Calculated properties

α-aluminium oxide in R-3c, complex of Cl replacing O and an Al vacancy, charge state -2 by r²SCAN (remark: such values missed their lab check, which had only other elements) -> initial-state Al 2p binding-energy shift from the perfect crystal (one atom 2.4 Å from the defect's centre) -0.69 eV, initial-state Al 2p binding-energy shift from the perfect crystal (one atom 2.7 Å from the defect's centre) -0.52 eV, initial-state Al 2p binding-energy shift from the perfect crystal (one atom 2.8 Å from the defect's centre) -1.14 eV, initial-state Al 2p binding-energy shift from the perfect crystal (one atom 2.9 Å from the defect's centre, the lower in value of 2 sorts there) -1.44 eV, initial-state Al 2p binding-energy shift from the perfect crystal (one atom 2.9 Å from the defect's centre, the higher in value of 2 sorts there) -0.32 eV, initial-state Al 2p binding-energy shift from the perfect crystal (one atom 3.3 Å from the defect's centre) -1.23 eV
w-aluminum nitride, complex of Ge replacing Al and a native N interstitial, charge state 0 by r²SCAN (remark: such values missed their lab check, which had only other elements) -> initial-state Al 2p binding-energy shift from the perfect crystal (one atom 2.4 Å from the defect's centre) 0.18 eV, initial-state Al 2p binding-energy shift from the perfect crystal (mean over 2 atoms 2.7 Å from the defect's centre) -0.11 eV, initial-state Al 2p binding-energy shift from the perfect crystal (one atom 3.2 Å from the defect's centre, the lower in value of 2 sorts there) -0.21 eV, initial-state Al 2p binding-energy shift from the perfect crystal (mean over 2 atoms 3.2 Å from the defect's centre, the higher in value of 2 sorts there) -0.05 eV, initial-state Al 2p binding-energy shift from the perfect crystal (mean over 2 atoms 3.7 Å from the defect's centre) 0.15 eV